First-principles data

Within DFT (r2SCAN), Pt on the Te site in alpha-TeO₂ (remark: the spin is unsure; this charge state isn't settled) is found to have a m_loc(Pt), q = +1, PAW-sphere projection of 0.43 μB, a m_loc(Pt), q = 0, PAW-sphere projection of 0.82 μB and a m_loc(Pt), q = -1, PAW-sphere projection of 0.51 μB.
Within PW6B95-D3(BJ)//ωB97X-D3(BJ), the oxidative addition reaction PtCl₂(CO) + H₂S → PtH(SH)Cl₂(CO) in the gas phase (remark: the same calculation in ωB97M-V missed its lab check on activation energies; the saddle lies below the product) is found to have an activation enthalpy ΔH‡ at 298 K for the singlet pathway from isolated reactants of -20.4 kJ mol⁻¹.
Within rev-vdW-DF2//r²SCAN+rVV10, aniline adsorbed on α-cristobalite SiO2(101) with 4.9 NH2 per nm² (coverage 0.61 × 10¹⁴ cm⁻², molecular state) (remark: not checked against measurements; the surface is metastable, as it has a lower form) is found to have an E_slab+ads − E_slab − E_ads,free of -0.66 eV.
Within PBEsol ΔSCF on r²SCAN+rVV10 geometries, a Cl atom (bonded to Ta, and to Hf of the surface) of intact adsorbed TaCl5 on amorphous HfO2 with 6.7 OH per nm² (coverage 0.84 per nm²) (remark: not checked against measurements; one small patch, and a learned potential made the glass; a bond of the surface opens) is found to have a Cl 2p3/2 CLS relative to gas-phase TaCl₅ (Cl bonded to Ta, averaged over 5 atoms) of -2.65 eV.
F diffusion toward the bulk at the Pd(111) surface (the most weakly bound atom of an adsorbed layer of 5.0 F atoms/nm² (3 per cell), with the others left on the surface, from its most stable site on the surface to that 2.15 to 4.3 Å deep) was studied in RPBE on rescaled rev-vdW-DF2 geometries (remark: not checked against measurements; the saddle leads to a state with a displaced host atom), where its ZPE-uncorrected overall barrier equals 2.92 eV.
Al interstitial in a-HfAl₂O₅ (charge state +3, averaged over cells) was studied in DFT (r2SCAN) (remark: a learned potential made the glass), where its Bader charge of Al in the initial-state minimum before the hop equals 2.58 e, its total magnetic moment in the initial state of migration equals 0.0 μB, its closest-atom distance from Al at the starting site for migration equals 1.76 Å and its lattice strain energy of the amorphous network before the migration jump equals 5.81 eV.
A Zn atom (bonded to 5 O; to 4 O without the defect; 3.75 Å from the defect) at an O vacancy holding two H (charge 0; as two H on metals; the missing O was bonded to 1 Ga and 2 Zn; nearest metals Ga at 1.9 Å, Zn at 1.9 Å, Zn at 2.1 Å, Zn at 3.1 Å and Ga at 3.3 Å) in amorphous In-Ga-Zn-O (In:Ga:Zn = 1:1:2) was studied in DFT (r2SCAN) (remark: such values missed their lab check; a learned potential made the glass), where its C_Q(⁶⁷Zn) equals 13.1 MHz and its ηQ equals 0.25.
Within harmonic transition-state theory on optB88-vdW//rev-vdW-DF2, the reaction SiH3CH3* → SiH2CH3* + H* on Si-terminated TaSi2(10-12) precovered with 11.8 Si per nm² (1.53 nm² cell) (remark: the same calculation in rev-vdW-DF2 missed its lab check on clean surfaces' barriers) is found to have a log10 kf(200 °C) in s⁻¹ of 5.6, a log10 kf(300 °C) in s⁻¹ of 6.7, a log10 kf(400 °C) in s⁻¹ of 7.4, a log10(k_rev/s⁻¹) at 300 °C, per site at unit coverages of -2.2 and a base-10 logarithm of the reactive sticking coefficient at 300 °C of -4.4.
2H-MoTe2 (P63/mmc) with Zr on 4.17% of the Mo sites (5.4×10²⁰ cm⁻³) (bulk layered crystal, periodic array of neutral dopants, at the undoped r2SCAN+rVV10 lattice, site symmetry mm2, no spin-orbit coupling) was studied in r²SCAN on r²SCAN+rVV10 geometries (remark: not checked against measurements; another form is close in energy, and other methods may prefer it; its carriers are neither clearly free nor bound), where its total magnetization per dopant atom equals 1.97 μB, its μ(Zr) equals 0.10 μB and its spin moment on the atoms adjacent to Zr equals -0.04 μB.
A Ga atom (neighbours O at 1.84, 1.85 and 1.87 Å; H at 1.65 Å; nearest metal Ga at 2.98 Å; 1.65 Å from the defect) at an O vacancy holding two H (charge 0; as two H on metals; the missing O was bonded to 3 Ga; nearest metals Ga at 1.6 Å, Ga at 2.1 Å, Ga at 2.4 Å, In at 3.3 Å and Ga at 3.4 Å) in a-InGaO (In:Ga = 1:1) was studied in HSE06 ΔSCF on r²SCAN geometries (remark: not checked against measurements; a learned potential made the glass; includes a lasting rearrangement of the glass), where its Ga 2p core-level binding energy shift relative to the Ga average in the defect-free film equals 0.25 eV.
An In atom (bonded to 5 O at 2.01 to 2.21 Å) in amorphous In-Ga-Zn oxide (In:Ga:Zn = 3:1:1) (defect-free, quenched sample 6) was studied in HSE06 on r²SCAN geometries (remark: such values missed their lab check, which had only other elements; a learned potential made the glass; the sign means little, as η is near 1), where its C_Q (e²qQ/h) of ¹¹⁵In equals 258 MHz.
solid Mg(C2H12B2N)2(dme) (C2H12B2N has SMILES [BH3-][N+]([BH3-])(C)C) (crystalline molecular solid, C2/c symmetry, primitive-cell Z = 4) was studied in r²SCAN+rVV10//rev-vdW-DF2 (remark: the same calculation in rev-vdW-DF2 missed its lab check on differences between like compounds), where its sublimation energy at 0 K without ZPE equals 126.0 kJ mol⁻¹ and its enthalpy change on sublimation at 298 K equals 122.7 kJ mol⁻¹.